| Formula | Case | Theory | E_vac − E_VBM [eV] |
|---|---|---|---|
| CuPt-ordered GaInSb2 (11-20) surface | d_slab = 11.4 Å | HSEsol | 4.97 |